Computed values

Crystal	Case	Theory	Remark	Result
dried non-crystalline SiO2 with strained, surface-exposed Si and free OH at an areal density of 1.4 nm⁻²	C atom (bonded to H and 2 N) of intact adsorbed imidazole, adsorption density 0.69 nm⁻²	HSE06 ΔSCF on r2SCAN+rVV10 geometries	its lab check passed, but had no case like this; one small patch, and a learned potential made the glass; the surface is metastable, as it has a lower form	C 1s XPS binding energy referred to the vacuum level of the surface before adsorption and calibrated to a single measured peak 293.91 eV
Ru(0001), with a full layer of H in fcc hollows	C atom (in CHF3, which has no bond to the surface; bonded to H and 3 F) of reacted CF3 (turned into CHF3 (with H from the slab, with no bond to the surface)), coverage 0.99 per nm²	r2SCAN ΔSCF on r2SCAN+rVV10 geometries	its lab check passed, but had no case like this; other products may be lower	C 1s binding energy (referenced to the Fermi level, calibrated to one measured line) 292.00 eV
(0001)-oriented α-Al2O3 with its surface hydroxylated to 15.3 bridging OH per nm²	C atom (bonded to 3 H and C; one of 8 alike) of intact adsorbed Hf(OiPr)4, adsorption density 0.73 nm⁻²	PBEsol ΔSCF on r2SCAN+rVV10 geometries	its lab check passed, but had no case like this	C 1s XPS binding energy referred to the vacuum level of the surface before adsorption and calibrated to a single measured peak 289.32 eV